Computed values

ωB97X run on monoclinic Ni2GeO6 in C2/m, in the unit cell of Pd2GeO6 finished: calculated energy gap = 6.6 eV
WC run on cubic lead iron oxide PbFeO3 in Pm-3m finished: V/N = 11 Å3/atom
DFT-PBEsol run on AuCu I, under uniaxial strain of -1% in the [110] direction finished: electronic density of states near the Fermi level (within about 0.2 eV) = 0.280 states/eV per atom, Fermi-surface average of v_F = 9.503 10⁵ m/s, E(ε) − E(0) = 0.259 meV atom⁻¹, uniaxial stress σ (positive in tension) = -0.762 GPa
vdW-DF3-opt1 run on monoclinic SiSSe in C2/m, (001) biaxial strain, ε = -4.5% (remark: doubtful: it relaxed to a cell whose proportions differ from the given one's by over 8%) finished: calculated energy gap = 1.8 eV
BEEF-vdW run on hexagonal intermetallic Ti2PtAuIn2 in P-6m2 finished: V/N = 19 Å3/atom
DFT-PBEsol run on tetragonal lanthanum manganese oxide La2MnO4 in I4/mmm, at a pressure of 16 GPa finished: net magnetization = 0.0 Bohr magnetons per atom
SevenNet-l3i5+D3(BJ) (machine-learned potential) run on tetragonal Rb2NaTiOF5 in I4mm finished: elastic constant C44 = 25.62 GPa, maximum zone-centre vibrational frequency of the computational cell = 870.5 1/cm, Poisson's ratio (Hill) = 0.267, polycrystalline P-wave velocity = 4.474 km/s, polycrystalline transverse sound velocity = 2.524 km/s, Debye temperature Θ_D from the average sound velocity = 334.8 K
SevenNet-0 (machine-learned potential) run on trigonal barium iridium rhodium oxide BaIrRhO6 in P312, under uniaxial strain of +0.5% in the [0001] direction finished: V/N = 16 Å3/atom